DFT results

Q: What does r2SCAN+rVV10 give for the reaction O-H* + Fe(iPr-amd)2 → O-Fe(iPr-amd)* + HiPr-amd (first ligand exchange; iPr-amd = N,N'-diisopropylacetamidinato) on hydroxylated m-HfO2(-111), OH_t = 2.3 nm⁻² and OH_br = 2.3 nm⁻² (t = terminal, br = bridging) (surface cell area 1.31 nm²)?
A: The bond distance of the new Fe-O bond in the product state is 1.90 Å.